OH-terminated amorphous SiO$_{2}$ (4.1 OH nm⁻²), reaction O-H* + MoCl5 → O-MoCl4* + HCl at a full inhibitor layer of benzotriazole (bound by benzotriazole + OH* → C6H4N3* + H2O; 2.1 per nm²), less one molecule per cell,, 1.45 nm² cell
functional: rev-vdW-DF2//r2SCAN+rVV10
remark: not checked against measurements; one patch of a glass that a learned potential made; the reference layer relaxed to a lower form; the slab has a lower form
transition-state energy relative to the separated reactants: -0.09 eV
barrier height measured from the adsorbed state: 0.74 eV
increase in TS energy caused by the inhibitor, relative to the uninhibited surface, each at its best site: 0.21 eV
energy of the adsorbed products relative to the separated reactants: -0.16 eV
ΔE$_{r}$ for non-interacting reactants going to non-interacting products: 0.10 eV

OH-terminated amorphous Al$_{2}$O$_{3}$ (7.2 OH nm⁻²), reaction O-H* + AlMe2(OiPr) → O-AlMe2* + iPrOH (AlMe2(OiPr) = isopropoxodimethylaluminium) at a full inhibitor layer of bis(dimethylamino)dimethylsilane (bound by SiMe2(NMe2)2 + H* → SiC4H12N* + C2H7N; 1.8 per nm²), 1.11 nm² cell
functional: r2SCAN+rVV10
remark: not checked against measurements; one patch of a glass that a learned potential made; the slab has a lower form
transition-state energy relative to the separated reactants: -0.54 eV
barrier height measured from the adsorbed state: 1.42 eV
increase in TS energy caused by the inhibitor, relative to the uninhibited surface, each at its best site: 1.88 eV
energy of the adsorbed products relative to the separated reactants: -1.06 eV
ΔE$_{r}$ for non-interacting reactants going to non-interacting products: -0.63 eV

Ru(0001) (clean surface), reaction Hf(NO3)4 → HfN4O12* (with its ring open) at a full inhibitor layer of butanethiol (bound by BuSH → C4H9S* + ½ H2; 5.7 per nm²), less one molecule per cell,, 1.57 nm² cell
functional: r2SCAN+rVV10
remark: not checked against measurements; from a constrained structure, not a true saddle; the inhibitors move aside, over an unknown barrier; the top may be a constrained point on the way into the layer
transition-state energy relative to the separated reactants: -1.01 eV

amorphous Si$_{3}$N$_{4}$ with 4.3×10¹⁴ cm⁻² NH$_{2}$ and 4.3×10¹⁴ cm⁻² NH, reaction Mo(CO)6 → MoC6O6(NH2)* (in which the surface's Si-N bond parts, with what it took from the surface in brackets) at a full inhibitor layer of benzotriazole (bound by benzotriazole + NH2* → C6H4N3* + NH3; 3.4 per nm²), less one molecule per cell,, 1.16 nm² cell
functional: optB88-vdW//r2SCAN+rVV10
remark: not checked against measurements; from a constrained structure, not a true saddle; its edge-sharing tetrahedra may be unusually reactive; one patch of a glass that a learned potential made; the slab has a lower form
transition-state energy relative to the separated reactants: 2.81 eV
barrier height measured from the adsorbed state: 3.70 eV
increase in TS energy caused by the inhibitor, relative to the uninhibited surface, each at its best site: 1.91 eV